DFT results

formula, case, theory, remark, result
self-trapped holes (a peroxide at charge +2) in amorphous InGaZnO4, "on atoms within a few Å of an O site at the top of the valence band, originally bonded to Zn at 1.87 Å, Zn at 1.90 Å, In at 2.06 Å", hybrid DFT (HSE06), "a learned potential made the glass; not checked against measurements, and a related check on crystals missed; a single hole may be bound too weakly; one site in one model; a lower form of another sort isn't counted", effective correlation energy U -0.64 eV
an O vacancy near the interface of SiO2 on the polar faces of 4H-SiC, "3.4 Å into the amorphous SiO2 from interface 1, the Si face, (0001), of 4H-SiC against SiO2, at a site bonded to 2 Si", DFT (r2SCAN), one site in one model; the same calculation in HSE06 missed its lab check, effective correlation energy U (charge +1) -0.48 eV
interstitial O in amorphous In-Ga-Zn oxide (In:Ga:Zn = 2:1:3), "at a site where it rests at charge 0 as a peroxide ion, with O bonded to In at 2.15 Å, In at 2.27 Å, and O bonded to Zn at 1.93 Å, Zn at 2.07 Å", hybrid DFT (HSE06), "a learned potential made the glass; not checked against measurements, and a related check on crystals missed; a single hole may be bound too weakly; one site in one model", effective correlation energy U -0.83 eV
an O vacancy near the interface of HfO2/SiO2 on Si(001), "1.6 Å into the amorphous HfO2 from interface 2, the first interface of SiO2 with HfO2, at a site bonded to 3 Hf", DFT (r2SCAN), one site in one model; the defect moves or rebonds away from this site; the same calculation in HSE06 missed its lab check, effective correlation energy U (charge 0) 0.60 eV